Computed values

r²SCAN+rVV10 run on OH-terminated m-ZrO2(-111) (4.5 bridging OH nm⁻²), surface Zr atom (bonded to 6 O, and to Se of the adsorbate; 1.7 Å below the adsorbate-free surface's top heavy atom) beside reacted H2Se (split into HSe (on Zr) and H (on O)), adsorption density 0.75 nm⁻² (remark: other products may be lower) finished: shortest bond length Zr-O = 2.08 Å, longest bond length Zr-O = 2.29 Å, bond length Zr-Se (to the adsorbate) = 2.77 Å